Simulation summary

TASK run on CsZnI3 [C2/m] finished: calculated E_g (direct) = 4.856 eV
HSEsol+SOC run on Zn2AuMg [I-4m2], (100) facet, 12.2 Å thin film finished: density of states within about 0.2 eV of the Fermi energy = 0.239 states/eV per atom
r2SCAN run on Fe4ZnGa [C2/m], (100) surface, 3.5 Å film finished: work function Φ = 3.5 eV
r2SCAN run on InScSe2 [R-3m], (11-20) facet, 9.6 Å thin film finished: electron affinity (EA) = 3.6 eV